compound; space group; case; functional; remark; result
SiB6; R-3m; -; r²SCAN; -; net moment 0.00 μB/atom
Ga2OTi6; Fm-3m, no. 225; -; r²SCAN; -; energy of formation -0.95 eV/atom
Al5GaS12Zn4; P1, no. 1; (001) surface plane; r²SCAN; may be polar; surface energy 0.60 J/m2
PTe2Zr2; P-3c1, no. 165; -; a learned potential, on a structure that the potential relaxed and DFT didn't; -; "volume by a learned potential, on a structure that it relaxed and DFT didn't 25.35 Å³ per atom; formation energy by a learned potential, on a structure that it relaxed and DFT didn't -1.238 eV per atom; energy above rivals by a learned potential, on a structure that it relaxed and DFT didn't 16 meV per atom"
MgTe2Zn; I-42d, no. 122; neutral missing zinc atom (v_Zn); r²SCAN; -; change of the net moment by a vacancy 1.98 μB
Cu2Te3I2; R-3m; -; r2SCAN+rVV10; -; volume 30.8 Å³/atom
Ni6O7Pb; P4/nmm, no. 129; (001) surface plane; r2SCAN+U; -; surface energy 0.09 J/m2
C9Hf7Sc3; R-3m, no. 166; -; r²SCAN; -; energy of formation -0.91 eV/atom